cubic BaNbO3, under biaxial strain of +1% in the (111) plane by HSE => density of states N(E) averaged over approximately E_F ± 0.2 eV 0.178 states/eV per atom